Computed values

1. the reaction MoONCl* → MoON* + Cl* on Mo/N-terminated β-Mo2N(001): RPBE//rev-vdW-DF2 Ea from the adsorbed reactant 0.86 eV
2. (0001) surface of β-Si3N4 terminated by NH2 (6.0 nm⁻²) and NH (6.0 nm⁻²), etch step (*N)HfF3 + HF(g) → *NH + HfF4(g) (HF breaking the last Hf-N back bond; once the site has reacted with 2 HF; Hf in place of the reacting Si atom; the site also has a dative bond to *NH2), 1.50 nm² cell: r2SCAN+rVV10 E_HOMO − E_vac of the slab before reaction -5.11 eV, E_LUMO (slab, before reaction, vs. vacuum) -0.99 eV, highest occupied energy level of the slab relative to vacuum after the reaction step and removal of any gaseous product -4.28 eV, lowest unoccupied energy level of the slab relative to vacuum after the reaction step and removal of any gaseous product -0.55 eV
3. adsorbate-free cubic-phase TaN(100) with structural distortion, surface Ta atom (bonded to 5 N, and to F of the adsorbate; 0.5 Å below the adsorbate-free surface's top heavy atom; one of 4 alike) beside reacted SF6 (split into F2S (on Ta) and 4 × F (on Ta)), coverage 0.65 per nm²: PBEsol ΔSCF on r2SCAN+rVV10 geometries (remark: its lab check passed, but had no case like this; the thin slab distorts; the surface is metastable, as it has a lower form; the slab is probably too thin, so it may be 0.4 eV off; other products may be lower) ΔBE(Ta 4f7/2) vs. the substrate peak 0.21 eV
4. gas-phase reaction AlBr3 + H2O → AlBr2(OH) + HBr: ωB97M(2)//PBE0-D3(BJ) (remark: not checked against measurements; the saddle lies below the separated products; the reactants first form a complex; the barrier from the reactants' complex may be much higher) ΔH‡ (298 K), one step, relative to separated reactants -8.7 kJ mol⁻¹
5. clean NiSi(010) surface (indexed in Pnma with b as the shortest axis), surface Si atom (bonded to 4 Ni and Si, and to Si of the adsorbate; 0.1 Å above the adsorbate-free surface's top heavy atom) beside reacted SiMe2Cl2 (split into C2H6ClSi (on Ni and Si) and Cl (on Si)), coverage 0.89 per nm²: r2SCAN ΔSCF on r2SCAN+rVV10 geometries (remark: its lab check passed, but had no case like this; the thin slab distorts; the surface is metastable, as it has a lower form; other products may be lower) binding energy Eb of the silicon 2p3/2 level with respect to the Fermi energy after calibration to one experimental line 99.09 eV, ΔBE(Si 2p3/2) vs. the substrate peak -0.48 eV, initial-state contribution to the Si 2p3/2 core-level shift relative to the substrate peak -0.49 eV, final-state contribution to the Si 2p3/2 core-level shift relative to the substrate peak 0.01 eV
6. a-HfO2 (6.7 OH/nm²), reaction O-H* + Hf(MeCp)2Me(OMe) → O-Hf(MeCp)2Me* + MeOH (Hf(MeCp)2Me(OMe) = methoxo(methyl)bis(methylcyclopentadienyl)hafnium) at a full inhibitor layer of trimethoxy(propyl)silane (bound by Si(nPr)(OMe)3 + H* → SiC5H13O2* + CH4O; 2.5 per nm²), less one molecule per cell,, 1.19 nm² cell, gas at 10 Pa: transition-state theory on HSE06-D3(BJ)//r2SCAN+rVV10 (remark: not checked against measurements; from a constrained structure, not a true saddle; one patch of a glass that a learned potential made; the products lie above the transition state; the separated products may be too high; with estimated vibrations) log10 of the net rate per site in s⁻¹ at 150 °C, ignoring competing reactions -11.9, log10 of the net rate per site in s⁻¹ at 250 °C, ignoring competing reactions -10.4, log10 of the net rate per site in s⁻¹ at 350 °C, ignoring competing reactions -9.3
7. HF2⁻-induced Si-Si cleavage of Si(OSiH3)3-SiH3 in water (a cluster model of the Si side of the Si/native oxide interface), 3 further explicit waters, etchant at 1 mol/L, associative path: ωB97M-V/C-PCM//B3LYP-D4 (remark: this method missed its lab check; the change with temperature is unreliable; B3LYP-D4 and ωB97M-V disagree, so the saddle may be misplaced) lg(k/s⁻¹) per bond from Eyring theory at 80 °C and c(etchant) = 1 mol/L -1.0
8. fluorinated alpha-Al2O3(0001), 10.2 F/nm², reaction Al* + 3 F* + H2(g) → Al vacancy + AlHF2(g) + HF(g) at a top Al atom (originally bonded to 3 F and 3 O), in a rebuilt form of the surface, 1.37 nm² cell: HSE06-D3(BJ)//r2SCAN+rVV10 (remark: r2SCAN+rVV10 missed its lab check on which materials etch; the starting site has a lower form; the surface has many rebuilt forms, and lower ones may exist) energy change of the overall reaction per etched atom 5.98 eV
9. SiO2/Si3N4 interface model 2, N atom (bonded to 3 Si at 1.72 to 1.93 Å; 1.9 Å from the defect's centre; 1.3 Å into the amorphous Si3N4 from the interface) at a Si dangling bond (backed by three N) (charge -1; 2.3 Å into the amorphous Si3N4 from the interface) in a stack: PBEsol ΔSCF on HSE06 geometries (remark: atoms' shifts narrowly missed their lab check; one small model of the interface) EB − ⟨EB⟩ for N 1s (average taken inside the amorphous Si3N4 without the defect) -1.06 eV, initial-state N 1s CLS vs. the mean line of the defect-free a-Si3N4 interior -0.86 eV, final-state term in ΔEB(N 1s), taking the interior mean of the defect-free amorphous Si3N4 as zero -0.20 eV
10. α-GeSe, Si dopant on a Se site (SiSe): r2SCAN+rVV10 with HSE06 band edges trap level Et − Ev (−2/0) 0.47 eV, trap depth Ec − Et (−2/0) 0.88 eV
11. Al(N(CH3)2)(iPr-amd) adsorbed on Al/Co-terminated CoAl(110), iPr-amd: N,N'-diisopropylacetamidinate: optB88-vdW//rev-vdW-DF2 (remark: the same calculation in rev-vdW-DF2 missed its lab check) formation energy relative to Al(s), CH4(g), NH3(g) and H2(g) 4.29 eV
12. the gas-phase dissociation SiMe2(nPr) → SiMe(nPr) + CH3: PBE0-D3(BJ)//ωB97X-D3(BJ) (remark: not checked against measurements) bond dissociation energy D_0 2.81 eV
13. amorphous In-Zn oxide (In:Zn = 1:2), O atom (neighbours Zn at 1.91 Å (which has 3 O), Zn at 1.92 Å (4 O), Zn at 2.05 Å (4 O), In at 2.13 Å (6 O); 2.56 Å from the defect) at an O vacancy holding one H (charge +1; as H on metal; the missing O was bonded to 2 In and 2 Zn; nearest metals Zn at 1.9 Å, In at 2.1 Å, In at 2.3 Å, Zn at 2.9 Å and Zn at 3.5 Å): HSE06 ΔSCF on r2SCAN geometries (remark: not checked against measurements; a learned potential made the glass; without the cell's charged background, about 0.2 eV higher per unit of positive charge) EB(O 1s) − ⟨EB(O 1s, defect-free film)⟩ 0.33 eV
14. cubic diamond (C), substitutional Al impurity (AlC): r2SCAN with HSE06 band edges (remark: this method missed its lab check) maximum stable charge state 1 e, lowest stable net charge -1 e
15. amorphous SiO2 with 4.1 OH per nm², gain peak (mostly the bend of OH bonded to Si) in the infrared difference spectrum (after less before, reacting groups only, field normal to the surface, 20 cm-1 line width) of the step O-H* + SiMe3(NMe2) → O-SiMe2(NMe2)* + CH4, 1.5 nm² cell: r2SCAN+rVV10 (remark: not checked against measurements; one small patch, and a learned potential made the glass; noisy force constants; the product may have lower forms) gain in integrated IR intensity per cell, taken as that of one line of matching height 17 km/mol
16. gaseous AlMe2(nBu), name: butyldimethylaluminium: ωB97M-V//ωB97X-D3(BJ) (remark: the ion is at best metastable) rms radius of the anion orbital holding the extra electron after geometry relaxation 2.6 Å
17. Au_4 cluster adsorbed on Rh(111), unreacted with the surface: PBEsol (remark: the same calculation in r2SCAN+rVV10 missed its lab check; a larger cell may hold a lower, longer shape) energy of the heaped or upright form less the flat-lying form 0.59 eV
18. low-density amorphous structure of InGaZnO4 at 4.75 grams per cubic centimetre, Ga atom (bonded to 4 O; 3.84 Å from the defect) at an O vacancy (charge 0; the missing O was bonded to 1 In and 2 Ga; nearest metals In at 1.6 Å, Ga at 1.6 Å, Ga at 2.5 Å, Ga at 3.3 Å and Ga at 3.6 Å): LAK on r2SCAN geometries (remark: such values missed their lab check; a learned potential made the glass; includes a lasting rearrangement of the glass) ⁷¹Ga QCC (C_Q) -18.6 MHz
19. monoclinic ZrO2, Li dopant on a Zr site (LiZr), in its lowest form at each charge: DD-r2SCAN (remark: a doubtful state; not checked against measurements) trap level Et − Ev (−1/0) 1.89 eV, linear pressure coefficient of ε(0/-1) − E_VBM -6 meV/GPa, pressure dependence of the (0/-1) level depth below EC, d(EC − ET)/dP 8 meV/GPa
20. reaction Ir(Cp)* → Ir* + (Cp)* on Ir(111) precovered with 5.8 O per nm², 1.03 nm² cell: rev-vdW-DF2 (remark: DFT didn't follow the whole path) length of the breaking Ir-C bond in the transition state 3.11 Å, magnitude of the TS imaginary frequency with the slab atoms held fixed 34 cm^-1, transition-state net Bader charge of the adsorbate -0.03 e, zero-point energy correction to the forward activation energy -0.02 eV
21. gaseous CuCp(NMe3), name: (cyclopentadienyl)(trimethylamine)copper: ωB97X-D3(BJ) E_ZPE 5.619 eV
22. reaction Cu(Me-amd)* → Cu* + Me-amd* on Al-terminated θ-CuAl2(001), Me-amd: N,N'-dimethylacetamidinate: RPBE//rev-vdW-DF2 (remark: this method puts whole depositions too far uphill; the surface itself rearranges) surface reaction energy ΔE, each adsorbate in its own cell -0.16 eV
23. gas-phase reaction Mo(acac)3 + H2 → MoH(acac)2 + Hacac, acac: acetylacetonato: transition-state theory on r2SCAN-D4//PBE0-D3(BJ) (remark: not checked against measurements; the saddle lies below the separated products; oxidative addition wasn't searched) base-10 logarithm of the per-molecule reaction rate in s⁻¹ at 200 °C and p(co-reactant) = 100 Pa -9.8, base-10 logarithm of the per-molecule reaction rate in s⁻¹ at 300 °C and p(co-reactant) = 100 Pa -7.3, base-10 logarithm of the per-molecule reaction rate in s⁻¹ at 400 °C and p(co-reactant) = 100 Pa -5.5
24. RP Sr3Hf2O7, (001) film at 0% biaxial strain, space group Cmc21, the ideal Ruddlesden-Popper cell's axes a ≤ b: LDA (remark: not checked against measurements) mean Hf polar displacement along the a axis 0.015 Å, mean polar displacement Δ_Hf along b 0.015 Å, c component of the average Hf polar displacement 0.000 Å, P_ion (formal charges) 5.7 μC/cm²